compound; case; functional; ground-state q_Bader(Co) [e]; Bader charge on Co in the core-hole state, including the charge of the hole [e]; local spin moment m_s(Co) in the ground state [μ_B]; local spin magnetic moment on Co in the core-hole state [μ_B]
Co(0001) (clean surface); "surface Co atom (bonded to 9 Co, and to C and O of the adsorbate; level with the adsorbate-free surface's top heavy atom) beside intact adsorbed CF3COOH, coverage 1.19 per nm²"; r2SCAN on r2SCAN+rVV10 geometries; 0.09; -0.03; 1.52; 0.31